1. B1 Ir3 Sc1 in Pbam: Meep, on r²SCAN wire-grid extinction ratio at 365 nm 36.9 dB, wire-grid transmittance at 365 nm 65 %
2. Al4 B2 Mo2 Os1 in Cmmm, spin-orbit: if heavy: the bands' velocities (r²SCAN, with PBEsol's spin-orbit correction) plasma energy in r2SCAN, with any correction for spin-orbit coupling 2.41 eV
3. K1 Rb1 Te4 Zn3 in Ima2, (211) surface: r²SCAN+rVV10 surface energy 0.36 J/m2
4. Al6 Mg1 Sb8 Si1 in P-42m: a learned potential, quasi-harmonic to first order, on a structure that the potential relaxed and DFT didn't thermal expansion along c at 300 K by a learned potential 4.0 10⁻⁶/K
5. Ge1 Lu1 Pd4 Sc1 Sn1 in P4/mmm: r2SCAN calculated band gap 0.00 eV
6. zirconium germanate in I4_1/a, temperature: 300: r2SCAN lattice thermal conductivity in its best direction at 300 K by the Boltzmann equation in r2SCAN 15.21 W/(m K), mean lattice thermal conductivity with one isotope of each element at 300 K by the Boltzmann equation in r2SCAN 13.64 W/(m K), share of the heat-carrying phonons' scattering that is by four-phonon collisions at 300 K by the Boltzmann equation in r2SCAN 1.9 %, free path beyond which half of the heat is carried at 300 K by the Boltzmann equation in r2SCAN 34.6 nm, lattice thermal conductivity along a at 300 K by the Boltzmann equation in r2SCAN 15.21 W/(m K), lattice thermal conductivity along b at 300 K by the Boltzmann equation in r2SCAN 15.21 W/(m K)
7. F4 Li1 Mo1 O1 in P4/n: r²SCAN+U+rVV10 density 3.79 g/cm³, energy above competing phases -5 meV/atom
8. Ca1 Rh2 Si2 in I4/mmm, spin-orbit: if heavy: r2SCAN resistivity at 300 K of a square wire 8 nm wide in r2SCAN, with any correction for spin-orbit coupling 22.6 μΩ cm